r²SCAN predicts that Cl trapped at a vacancy of B in ZrB2 (space group P6/mmm) (Cl next to 3 B and 6 Zr) has a vibrational energy ħω of Cl in the fixed host (lowest of three modes) of 22 meV, a vibrational energy ħω of Cl in the fixed host (middle of three modes) of 22 meV and a vibrational energy ħω of Cl in the fixed host (highest of three modes) of 35 meV.